DFT results

GaInSSe in P3m1, two-dimensional (2D) nanosheet, 1 layer by HSE06@PBE (remark: doubtful) → EA 4.15 eV
ScAl<sub>2</sub>InO<sub>6</sub> (scandium aluminum indium oxide) in Cm by LDA (remark: doubtful: it includes the strain energy of another functional's geometry) → energy relative to the composition-weighted average of ScAl<sub>3</sub>O<sub>6</sub> and ScIn<sub>3</sub>O<sub>6</sub> in their Cm forms 38.55 meV per atom
Al<sub>6</sub>As<sub>3</sub>NP<sub>2</sub> in P31m by LDA → formation enthalpy -0.64 eV atom⁻¹
ThWB<sub>4</sub> (thorium tungsten boride) in Cmmm, (010) facet, 4.8 Å film by r²SCAN → vacuum work function 3.19 eV
Si3C in R3m by PBEsol → DOS near E<sub>F</sub> (about ±0.4 eV) 0.253 states/eV per atom
niobium molybdenum rhenium sulfide NbMo2ReS8 in Pm, sheet, 1 layer by PBE+D3(BJ) → formation enthalpy -0.90 eV atom⁻¹
In2AlGaS6 in P1 by PBE+D3(BJ) → m<sub>e</sub>* 0.27 m_e
EuVSe<sub>4</sub> (europium vanadium selenide) in I4<sub>1</sub>/amd by PBEsol → atomic volume 28.0 Å^3/atom
(100)-oriented Cd<sub>5</sub>S<sub>4</sub>Se surface in Imm2, 8.3 Å film by PBEsol → EA 4.33 eV
(11-20)-oriented Ge<sub>3</sub>Si<sub>2</sub>Sn surface in P3m1, 8.1 Å film, hydrogen-capped by PBEsol → excess energy per unit surface area vs. the bulk and free H<sub>2</sub> molecules 0.268 J/m²
As<sub>2</sub>Br<sub>2</sub>ScV in Pm, two-dimensional (2D) nanosheet, 1 layer by PBE+D3(BJ) (remark: doubtful) → ionization energy 5.13 eV
β-germanium nitride, neutral interstitial Li atom, 28-atom cell, N-rich by PBEsol → formation enthalpy 0.63 eV
ScInAlN<sub>3</sub> (scandium indium aluminum nitride) in P3m1 by LDA → calculated maximum bandgap in the neighbourhood of the Fermi energy 1.586 eV, calculated gap between the highest occupied and lowest unoccupied levels 1.586 eV
(110)-oriented α-tungsten surface, 20.1 Å film by PBEsol → DOS near E<sub>F</sub> (about ±0.2 eV) 0.578 states/eV per atom
intermetallic YAg<sub>2</sub>Au<sub>2</sub>In in Imm2 by LDA → mass per unit volume 11.87 g cm⁻³, mean nearest-neighbor separation 2.848 Å, lattice constant a 5.367 Å, b-axis lattice constant 5.505 Å, lattice parameter c 7.701 Å, mean separation ⟨d⟩ between silver and its 6 closest neighbors 2.708 Å
(110)-oriented intermetallic WFe<sub>2</sub>Al surface in Fm-3m, 8.3 Å film by PBE (remark: not the ground state) → vacuum work function 4.86 eV
(110)-oriented B3 aluminum arsenide surface, 10.1 Å film by HSE06@PBE → EA 4.25 eV; vs lab value: AlAs (zincblende, F-43m): electron affinity = 3.5 eV (298 K)
YSc2N3 in P-3m1, neutral N vacancy (next to 6 Sc), 24-atom cell by PBEsol → DOS near E<sub>F</sub> (about ±0.4 eV) 0.181 states/eV per atom
(10-10)-oriented hexagonal iron germanide surface in P6/mmm, 5.7 Å film by LDA → DOS near E<sub>F</sub> (about ±0.2 eV) 0.761 states/eV per atom, spin polarization near the Fermi level -39.66 %, highest spin magnetic moment among all atomic sites 2.021 μ_B
TiNiSi<sub>4</sub> (titanium nickel silicide) in P4/mmm by PBEsol → elastic stiffness coefficient c<sub>33</sub> 270.1 GPa, elastic stiffness coefficient c<sub>44</sub> 123.2 GPa, Poisson's ratio (Voigt–Reuss–Hill average) 0.226, polycrystalline P-wave velocity 8.198 km s⁻¹, aggregate shear-wave velocity V<sub>S</sub> 4.875 km s⁻¹, θ<sub>D</sub> from the mean sound velocity 660.1 K
L10 PdPt in P4/mmm, neutral Pd vacancy, 32-atom cell, Pt-rich by r2SCAN+D3(BJ)-ATM → formation enthalpy 0.96 eV
(110)-oriented CsCl-type cobalt aluminide surface, 10.0 Å film by PBEsol → γ<sub>surf</sub> 2.42 J/m²
Ag<sub>12</sub>Sn<sub>3</sub>Sb (silver tin antimonide) in Pmm2, neutral Ag vacancy defect (site 5 of 8), 32-atom cell, from the pure elements by PBEsol → formation enthalpy 0.45 eV
ruthenium dioxide (RuO<sub>2</sub>), slab model of the (100) surface, about 9 Å thick by r2SCAN+rVV10 → DOS near E<sub>F</sub> (about ±0.2 eV) 0.491 states/eV per atom